We ran r2SCAN on the recoil ejection of GeF from the surface of initially bare Ge(100), with buckled dimers (p(2×2)), then modified (added F: 3.1 per nm²) (kick along the outward normal to the group GeF as a whole, which has 3 Ge-Ge bonds to the surface and whose Ge lies 1.67 Å below the highest atom, 1.28 nm² cell at 0 K) and found that its mean length of its Ge-Ge bonds to the surface (before the kick) is 2.48 Å, its Ge-F bond length within the group (before the kick) is 1.77 Å and its total Bader charge of the group (before the kick) is -0.04 e.